Simulation summary

When the removal of one surface atom as Si(g) on Si(100) slab with N surface coverage of 10.2 atoms per square nanometre, built from the bare p(2×2) surface with buckled dimers (simulation cell with a 1.18 nm² cross-section parallel to the surface) is calculated with rev-vdW-DF2//r2SCAN+rVV10 (remark: not checked against measurements; a rebuilt layer, which a real surface needn't reach; an upper bound), the lowest-energy removal cost among the sites examined, any ligands taken off the surface is 3.88 eV.
We ran rev-vdW-DF2//r2SCAN+rVV10 on the removal of one surface atom as SiCl4(g) on initially bare 4H-SiC(11-20), after adsorbing 18.6 Cl per nm² (1.07 nm² cell) (remark: not checked against measurements; a rebuilt layer, which a real surface needn't reach; an upper bound) and found that its lowest-energy removal cost among the sites examined, any ligands taken off the surface is -0.66 eV.
When the removal of one surface atom as SrCl2(g) on tetragonal SrTiO3(001) in a reconstructed, hydroxylated SrO-terminated form with OH shared between two Sr and lattice OH, after adsorption of 6.6 HCl nm⁻² (simulation cell with a 1.21 nm² cross-section parallel to the surface) is calculated with HSE06//r2SCAN+rVV10 (remark: not checked against measurements; a rebuilt layer, which a real surface needn't reach; an upper bound), the lowest-energy removal cost among the sites examined, any ligands taken off the surface is 3.46 eV.
When the removal of one surface atom as GeI2(g) on Ge(100) slab with I surface coverage of 1.6 atoms per square nanometre, built from the bare p(2×2) surface with buckled dimers (simulation cell with a 1.28 nm² cross-section parallel to the surface) is calculated with HSE06//r2SCAN+rVV10 (remark: not checked against measurements; an upper bound), the lowest-energy removal cost among the sites examined, any ligands taken off the surface is 3.74 eV.
When the removal of one surface atom as Ag(g) on initially bare Ag(111), after adsorbing 10.4 F per nm² (0.86 nm² cell) is calculated with rev-vdW-DF2//r2SCAN+rVV10 (remark: not checked against measurements; a rebuilt layer, which a real surface needn't reach; an upper bound), the lowest-energy removal cost among the sites examined, any ligands taken off the surface is 2.98 eV.
When the removal of one surface atom as GaBr3(g) on Br adsorbed on clean GaAs(110), coverage 11.8 nm⁻² (simulation cell with a 1.35 nm² cross-section parallel to the surface) is calculated with RPBE//r2SCAN+rVV10 (remark: not checked against measurements; a rebuilt layer, which a real surface needn't reach; an upper bound), the lowest-energy removal cost among the sites examined, any ligands taken off the surface is -0.25 eV.